Computed values

Sr₃Pd₄Ge₂ (C2/m, monoclinic) was studied in r²SCAN, where its interband ε2 (0.5 eV) equals 48, its interband ε2 (0.75 eV) equals 30, its interband ε2 (1 eV) equals 20, its interband ε2 (1.25 eV) equals 17, its interband ε2 (1.5 eV) equals 14 and its interband ε2 (2 eV) equals 11.
LaCo₂ (P6/mmm, hexagonal) was studied in r²SCAN, where its interband ε2 (3 eV) equals 19 and its interband ε2 (5 eV) equals 5.8.
Within r²SCAN, AuSb2Se (Pmmm) is found to have an interband ε2 (0.5 eV) of 107, an interband ε2 (0.75 eV) of 51, an interband ε2 (1 eV) of 38, an interband ε2 (1.25 eV) of 37, an interband ε2 (1.5 eV) of 31 and an interband ε2 (2 eV) of 28.
GdCu4Ag (F-43m) was studied in r²SCAN, where its interband ε2 (0.5 eV) equals 141, its interband ε2 (0.75 eV) equals 48, its interband ε2 (1 eV) equals 21, its interband ε2 (1.25 eV) equals 11, its interband ε2 (1.5 eV) equals 10 and its interband ε2 (2 eV) equals 19.
Sc₂ZrS₃ (P6₃/mmc, hexagonal) was studied in r²SCAN, where its interband ε2 (3 eV) equals 3.3 and its interband ε2 (5 eV) equals 4.9.
Pd₆As₂Se (C2/m, monoclinic) was studied in r²SCAN, where its interband ε2 (0.5 eV) equals 80, its interband ε2 (0.75 eV) equals 45, its interband ε2 (1 eV) equals 37, its interband ε2 (1.25 eV) equals 29, its interband ε2 (1.5 eV) equals 26 and its interband ε2 (2 eV) equals 18.
Within r²SCAN, Zr5Sn (Cmmm) is found to have an interband ε2 (0.5 eV) of 85, an interband ε2 (0.75 eV) of 59, an interband ε2 (1 eV) of 50, an interband ε2 (1.25 eV) of 37, an interband ε2 (1.5 eV) of 26 and an interband ε2 (2 eV) of 18.
Within r²SCAN, Ni7GaB2 (I4/mmm) is found to have an interband ε2 (3 eV) of 12 and an interband ε2 (5 eV) of 7.8.
Pd₄Cu₂Au₃ (C2/m, monoclinic) was studied in r²SCAN, where its interband ε2 (0.5 eV) equals 47, its interband ε2 (0.75 eV) equals 47, its interband ε2 (1 eV) equals 36, its interband ε2 (1.25 eV) equals 28, its interband ε2 (1.5 eV) equals 23 and its interband ε2 (2 eV) equals 16.
Mg2HfZr4 (Cmmm) was studied in r²SCAN, where its interband ε2 (3 eV) equals 12 and its interband ε2 (5 eV) equals 5.7.
Within r²SCAN, Ca2Cu4In3 (Cmce) is found to have an interband ε2 (3 eV) of 7.4 and an interband ε2 (5 eV) of 5.5.
Within r2SCAN+rVV10, CeEuP₂ (R3̄m, rhombohedral) is found to have an interband ε2 (3 eV) of 8.0 and an interband ε2 (5 eV) of 7.8.
Within r²SCAN, Ni₄Al₁₁ (P1̄, triclinic) is found to have an interband ε2 (3 eV) of 17 and an interband ε2 (5 eV) of 8.0.
K₃Y₂HfS₆ (C2/m, monoclinic) was studied in r²SCAN, where its interband ε2 (0.5 eV) equals 1.3, its interband ε2 (0.75 eV) equals 0.23, its interband ε2 (1 eV) equals 0.03, its interband ε2 (1.25 eV) equals 0.06, its interband ε2 (1.5 eV) equals 0.17 and its interband ε2 (2 eV) equals 0.19.
Within r²SCAN, BaPtSn (C2/m, monoclinic) is found to have an interband ε2 (3 eV) of 7.0 and an interband ε2 (5 eV) of 6.2.
CaPdZnGa (R3m, rhombohedral) was studied in r²SCAN, where its interband ε2 (3 eV) equals 4.4 and its interband ε2 (5 eV) equals 5.5.
Within r2SCAN+rVV10, PdGe4 (P4/nbm) is found to have an interband ε2 (3 eV) of 15 and an interband ε2 (5 eV) of 7.5.
Pd₄Pt₃Zn₂ (C2/m, monoclinic) was studied in r²SCAN, where its interband ε2 (0.5 eV) equals 112, its interband ε2 (0.75 eV) equals 76, its interband ε2 (1 eV) equals 64, its interband ε2 (1.25 eV) equals 45, its interband ε2 (1.5 eV) equals 33 and its interband ε2 (2 eV) equals 21.
CaCuAgSi₂ (I4̄m2, tetragonal) was studied in r²SCAN, where its interband ε2 (3 eV) equals 11 and its interband ε2 (5 eV) equals 6.5.
Within r²SCAN, Sr₃Si₅ (Cmcm, orthorhombic) is found to have an interband ε2 (0.5 eV) of 22, an interband ε2 (0.75 eV) of 22, an interband ε2 (1 eV) of 16, an interband ε2 (1.25 eV) of 12, an interband ε2 (1.5 eV) of 13 and an interband ε2 (2 eV) of 10.
Within r²SCAN, Li₂AuCd₂ (C2/m, monoclinic) is found to have an interband ε2 (3 eV) of 3.0 and an interband ε2 (5 eV) of 3.7.
WFeB₂ (Amm2, orthorhombic) was studied in r²SCAN, where its interband ε2 (3 eV) equals 13 and its interband ε2 (5 eV) equals 12.
YRh2P2 (P4/nmm) was studied in r²SCAN, where its interband ε2 (3 eV) equals 14 and its interband ε2 (5 eV) equals 7.7.
Within r²SCAN, La₂Ni₅Zn₂ (R3̄m, rhombohedral) is found to have an interband ε2 (0.5 eV) of 90, an interband ε2 (0.75 eV) of 66, an interband ε2 (1 eV) of 46, an interband ε2 (1.25 eV) of 42, an interband ε2 (1.5 eV) of 32 and an interband ε2 (2 eV) of 20.
RuIrGa2 (P4/mmm) was studied in r²SCAN, where its interband ε2 (3 eV) equals 12 and its interband ε2 (5 eV) equals 7.0.
ZrPtSi₂ (Cmcm, orthorhombic) was studied in r²SCAN, where its interband ε2 (0.5 eV) equals 55, its interband ε2 (0.75 eV) equals 45, its interband ε2 (1 eV) equals 34, its interband ε2 (1.25 eV) equals 31, its interband ε2 (1.5 eV) equals 26 and its interband ε2 (2 eV) equals 23.
Within r2SCAN+rVV10, Hg₂SnSiAs₄ (I4̄, tetragonal) is found to have an interband ε2 (3 eV) of 14 and an interband ε2 (5 eV) of 9.6.
Ag₄Zn₃ (P6/mmm, hexagonal) was studied in r²SCAN, where its interband ε2 (3 eV) equals 6.5 and its interband ε2 (5 eV) equals 3.4.
Within r²SCAN, MgZr3Ru2 (P4/mmm) is found to have an interband ε2 (3 eV) of 14 and an interband ε2 (5 eV) of 11.
Within r²SCAN, SrAl₃ (P6₃/mmc, hexagonal) is found to have an interband ε2 (0.5 eV) of 76, an interband ε2 (0.75 eV) of 26, an interband ε2 (1 eV) of 14, an interband ε2 (1.25 eV) of 12, an interband ε2 (1.5 eV) of 14 and an interband ε2 (2 eV) of 21.
Within r²SCAN, Yb₂Co₁₂P₇ (P6̄, hexagonal) is found to have an interband ε2 (3 eV) of 14 and an interband ε2 (5 eV) of 7.6.
Within r²SCAN, Sr₂CaPt₂ (Immm, orthorhombic) is found to have an interband ε2 (3 eV) of 6.9 and an interband ε2 (5 eV) of 4.5.